Simulation summary

PBEsol gives ZnMg4SeTe4 in #119 a lowest zone-center optical phonon frequency (negative if imaginary) of 35.14 cm^-1.

PET-OMat-S (machine-learned potential) gives CrNb3Zr2 in #166 a lowest zone-center optical phonon frequency (negative if imaginary) of 119.8 cm^-1.

MACE-MPA-0 (machine-learned potential) gives PdNi3Te8 in #12 a lowest zone-center optical phonon frequency (negative if imaginary) of 55.60 cm^-1.

PBEsol predicts that K4Zn4As2BiSb in #107 has a lowest zone-center optical phonon frequency (negative if imaginary) of 47.87 cm^-1.